Hg3In2Se3S3 (space group R3), (11-20) surface | r²SCAN+rVV10 | surface energy γ: 0.3 J/m²
LaIn3(110) surface (space group Pm-3m, #221) | DFT-r2SCAN | surface energy γ: 0.9 J/m²
KSbO3 (potassium metaantimonate) (space group Fd-3m, #227), (111) surface | r²SCAN+rVV10 (remark: may be polar) | surface energy γ: 1.4 J/m²
L12 Ag3Au(111) surface | DFT-r2SCAN | surface energy γ: 0.9 J/m²
Ag2In2GeSe6(110) surface (space group Cc, #9) | DFT-r2SCAN | surface energy γ: 0.2 J/m²
W3Fe2Si3(11-20) surface (space group P63/mcm, #193) | DFT-r2SCAN | surface energy γ: 2.2 J/m²
BiInSe3(0001) surface (space group R3m, #160) | r²SCAN+rVV10 | surface energy γ: 0.2 J/m²
defect chalcopyrite HgIn2Te4(101) surface (space group I-4, #82) | r²SCAN+rVV10 | surface energy γ: 0.4 J/m²
Er5Tl3 (space group I4/mcm), (102) surface | r²SCAN+rVV10 | surface energy γ: 1.3 J/m²
Ho3Ni6Ga2(100) surface (space group Im-3m, #229), non-spin-polarized | DFT-r2SCAN | surface energy γ: 1.7 J/m²
Ag2HgSiTe3S(110) surface (space group Cm, #8) | r²SCAN+rVV10 | surface energy γ: 0.4 J/m²
NbNi12Ga3(113) surface (space group P4/mmm, #123) | DFT-r2SCAN | surface energy γ: 2.2 J/m²
Ba2V3O9 (space group P21), (21-1) surface | r²SCAN+U+rVV10 (remark: may be polar) | surface energy γ: 0.8 J/m²
Zr2InC MAX phase(0001) surface (space group P63/mmc, #194) | DFT-r2SCAN | surface energy γ: 1.7 J/m²
Ca2Au6Ge3(30-31) surface (space group P-62m, #189) | DFT-r2SCAN | surface energy γ: 0.8 J/m²
Sr4Ca11AgO16(100) surface (space group I4/mmm, #139) | DFT-r2SCAN | surface energy γ: 0.7 J/m²
double perovskite strontium yttrium tantalate(111) surface | DFT-r2SCAN | surface energy γ: 1.3 J/m²
HfGeSe3(102) surface (space group Pnma, #62) | r²SCAN+rVV10 | surface energy γ: 0.2 J/m²
WMoB(101) surface (space group Fmmm, #69) | DFT-r2SCAN | surface energy γ: 3.4 J/m²
VRh4Pt4 (space group I4/mmm), (301) surface | DFT-r2SCAN | surface energy γ: 2.1 J/m²
MoCr2C(021) surface (space group Cmcm, #63), non-spin-polarized | DFT-r2SCAN | surface energy γ: 3.1 J/m²
Al3TiN4 (space group Pm-3m), (100) surface | DFT-r2SCAN | surface energy γ: 1.5 J/m²
MgHg3Te4(001) surface (space group I-42m, #121) | r²SCAN+rVV10 (remark: may be polar) | surface energy γ: 1.1 J/m²
Cu2InAlSeS3(10-1) surface (space group P1, #1) | DFT-r2SCAN | surface energy γ: 0.5 J/m²
TiSn15H64(1-20) surface (space group P1, #1) | r²SCAN+rVV10 | surface energy γ: 0.1 J/m²
Li2SbF5(11-1) surface (space group Cm, #8) | DFT-r2SCAN | surface energy γ: 0.4 J/m²
Fe11Ru5(211) surface (space group P4/mmm, #123) | DFT-r2SCAN | surface energy γ: 2.7 J/m²
Zr6CN2(2-1-11) surface (space group P-31m, #162) | DFT-r2SCAN | surface energy γ: 1.6 J/m²
Nb2B5(001) surface (space group C2/c, #15) | DFT-r2SCAN | surface energy γ: 1.4 J/m²
Cd2Sn2SbP3(31-1) surface (space group C2, #5) | r²SCAN+rVV10 (remark: may be polar) | surface energy γ: 0.7 J/m²
PmAu5(100) surface (space group F-43m, #216) | DFT-r2SCAN | surface energy γ: 0.9 J/m²
HfTi3C2 (space group P-3m1), (10-11) surface | DFT-r2SCAN | surface energy γ: 2.0 J/m²